DFT results

zinc-blende ZnSe [F-43m], Pb on Zn's site, in its lowest form at each charge; DD-r2SCAN (remark: not checked against measurements); triply degenerate eigenvalue of the elastic dipole tensor (q = +1, EF = Ev, > 0 for dilatation of the crystal): 10.2 eV
bare TiN(100), C atom (bonded to 2 H, O and C; one of 4 alike) of intact adsorbed Si(OEt)4, coverage 0.86 per nm²; r2SCAN ΔSCF on r2SCAN+rVV10 geometries (remark: not checked against measurements; the hole is probably overscreened in this small cell); core-level C 1s binding-energy shift (relative to C bonded to 2 H, O and C in gaseous Si(OEt)4, after adding the adsorbate-free surface's work function): -1.73 eV; final-state (screening) part of the C 1s shift (relative to C bonded to 2 H, O and C in gaseous Si(OEt)4, after adding the adsorbate-free surface's work function): -2.01 eV
bare molybdenum (110) substrate, band of the symmetric stretch of H bonded to B and Mo (mixed with the antisymmetric stretch of H bonded to B and Mo; the highest in wavenumber of 3 such; one mode per cell) at the reacting site after the step BH3 → BH2* + H*, simulation cell of 1.1 nm²; PBEsol (remark: not checked against measurements; the product may have lower forms); IR intensity per cell with the field normal to the surface: 0.0 km/mol
a-In-Ga-O (cation ratio In:Ga = 1:1), O atom (bonded to 3 In and 1 Ga; 3.94 Å from the defect) at an O vacancy (charge +2; the missing O was bonded to 3 In and 1 Ga; nearest metals In at 2.0 Å, In at 2.1 Å, Ga at 2.3 Å, In at 2.5 Å and Ga at 3.3 Å); r2SCAN (remark: not checked against measurements; a learned potential made the glass; without the cell's charged background, about 0.2 eV higher per unit of positive charge; with the core hole its sign may differ); initial-state O 1s core-level binding energy shift relative to the O average in the defect-free film: -0.31 eV; initial-state O 1s core-level shift (CLS) from the same atom's binding energy in the pristine structure: -0.15 eV
amorphous oxide with a metal composition of In:Ga:Zn = 2:1:3, O atom (bonded to 2 In, 1 Ga and 1 Zn; 2.64 Å from the defect) at interstitial H (charge -1; as H on metal; nearest metals In at 1.8 Å, Ga at 1.9 Å, Zn at 2.5 Å, Zn at 3.2 Å and In at 3.3 Å); r2SCAN (remark: such values missed their lab check; a learned potential made the glass; usually not the lowest form at this charge; includes a lasting rearrangement of the glass); C_Q (e²qQ/h) of ¹⁷O: 3.12 MHz; EFG asymmetry parameter η: 0.76
wurtzite aluminium nitride, Ca(Al)-Si(Al) pair, charge 0, atom: Si with 4 N at 1.71 to 1.79 Å, part of the defect; r2SCAN ΔSCF (remark: such values missed their lab check; the frozen core may make Si's shifts 10 to 20% too large); Si 2p core-level shift with respect to Si_Al in the +1 charge state: -0.69 eV; Si 2p BE shift due to initial-state effects, relative to the Si-on-Al defect at q = +1: -0.70 eV; final-state component of the Si 2p CLS (vs. Si_Al with q = +1): 0.01 eV
S_O defect near the amorphous HfO₂/1L WS₂ interface, distance to interface 1 = 3.0 Å, in a-HfO₂, Hf coordination number 3; HSE06+D3(BJ) (remark: one site in one model; one charge is only metastable; includes a wider rearrangement of the stack; this method missed its lab check; includes rebonding); vertical charge transition level (+1 → 0, at the charge-+1 geometry) above the valence band edge of monolayer WS₂: 1.45 eV; energy gained by relaxing the defect in charge state 0 from the geometry of charge state +1: 1.67 eV; offset ΔQ of the potential energy minima in the configuration coordinate diagram, +1/0: 21.3 amu^½ Å
unpassivated diamond (100) 2×1 with symmetric dimers, C atom (in C4H12NSi; bonded to 3 H and Si; one of 2 alike) of reacted SiMe3(NMe2) (split into C4H12NSi (on C) and CH3 (on C)), adsorbate coverage of 0.99 per nm²; PBEsol ΔSCF on r2SCAN+rVV10 geometries (remark: its lab check passed, but had no case like this; other products may be lower); C 1s BE (vs. E_vac of the adsorbate-free surface, one-point calibration to experiment): 289.84 eV; XPS chemical shift of C 1s from the substrate component: -1.22 eV
amorphous Ta₂O₅ surface bearing 4.7 OH groups per nm², reaction O-H* + O-Hf(NMe2)3* → (O)2Hf(NMe2)2* + HNMe2 (later ligand exchange; following O-H* + Hf(NMe2)4 → O-Hf(NMe2)3* + HNMe2; the grafted Hf is bonded to one O and one OH of the surface), surface supercell of 1.27 nm²; HSE06-D3(BJ)//r2SCAN+rVV10 (remark: r2SCAN+rVV10 missed its lab check on barriers; one patch of a glass that a learned potential made; the starting surface has a lower form); Ea from the start of the path: 0.74 eV; activation energy of the reverse reaction starting from the adsorbed products: 1.27 eV
amorphous In-Ga-Zn oxide (In:Ga:Zn = 2:3:1), O atom (neighbours Ga at 1.85 Å (which has 4 O), Ga at 1.88 Å (4 O), Ga at 2.00 Å (5 O)), defect-free, quenched sample 6, 1 eV broadening, energy scale calibrated to ZnO's measured peak; LAK with a full core hole on r2SCAN geometries (remark: such values missed their lab check; a learned potential made the glass); O K-edge absorption onset at a cross section of 0.25 Mb: 532.54 eV; absorption-weighted mean photon energy ⟨E⟩ at the O K edge from 528 to 548 eV: 538.51 eV; oxygen K-edge absorption peak energy (1st of 2 peaks): 535.3 eV; absorption peak position E_peak at the O K edge (peak 2 of 2): 537.6 eV
reaction Hf(NH2)CpCl3* → Hf(HCl)Cp(NH)Cl2* on Hf/N-terminated HfN(100); RPBE//rev-vdW-DF2 (remark: this method puts whole depositions too far uphill; an adsorbate's ring lies on the surface, and has nearly left its metal); ΔE of reaction with adsorbates at infinite separation: 2.14 eV
aqueous conversion of [Ce(SO3)(H2O)7]⁺ (capped square antiprismatic, doublet, ligand bound by 2 O) to [Ce(SO3)(H2O)6]⁺ (dodecahedral, doublet, ligand bound by 2 O), balanced by liquid water; ligand, in any protonation state: sulfite; r2SCAN-D4/SMD//B3LYP-D4 with no outer waters (remark: not checked against measurements; Ce's f orbital was held fixed, which can move it by several kJ/mol); standard ΔG at 25 °C: 0.8 kJ mol⁻¹
bare Cu(110) slab, Cl atom (bonded to 2 Cu of the surface) of the adsorbed product of the step MoCl5 → MoCl4* + Cl*, adsorbate coverage of 0.93 per nm²; r2SCAN ΔSCF on r2SCAN+rVV10 geometries (remark: not checked against measurements; the product may have lower forms); Cl 2p3/2 BE shift (after adding the work function of the surface without adsorbates, reference: Cl attached to H in HCl vapor): -4.90 eV; Cl 2p3/2 BE shift, initial-state part (adsorbate-free surface WF added, reference: Cl bonded to H in gas-phase HCl): -0.83 eV; Cl 2p3/2 BE shift due to final-state effects, referenced to Cl bound to H in HCl vapor (WF of the adsorbate-free surface added to the BE): -4.07 eV
clean (2×2)-reconstructed InN(0001) with indium adatoms, neutral Si atom on In's site, surface supercell of 1.30 nm²; r2SCAN+rVV10 (remark: this method missed its lab check; the polar slab has an unscreened field); segregation energy from the fifth atomic layer to an adatom's place (negative if favourable): 2.60 eV; segregation energy from the fifth atomic layer to a top-layer site that bears an adatom (negative if favourable): 0.39 eV; segregation energy from the fifth atomic layer to a threefold site in the top atomic layer (negative if favorable): 0.55 eV; segregation energy from the fifth to the third atomic layer (negative if favorable): -0.37 eV
Ge(110) slab with H atoms on the remaining surface sites, band of the umbrella of CH3 bonded to Si (one mode per cell) at the reacting site after the step SiH3CH3(g) → SiH2CH3* + H* (at two bonded surface atoms (bare Ge and bare Ge)), simulation cell of 1.4 nm²; r2SCAN+rVV10 (remark: not checked against measurements; the product may have lower forms); IR intensity per cell with the field normal to the surface: 3.5 km/mol
diamond cubic elemental silicon [Fd-3m], Au(Si)-Sn(Si) pair, charge 0, spin 1/2, about Cs symmetry, nucleus: Si with 3 Si at 2.32 to 2.37 Å and 1 Au at 2.40 Å, with the most spin, mean of 2 alike; HSE06 (remark: the isotropic part lacks core polarization); isotropic HFCC of ²⁹Si: -91.4 MHz; ²⁹Si dipolar hyperfine coupling T (A∥ = a_iso + 2T): -24.2 MHz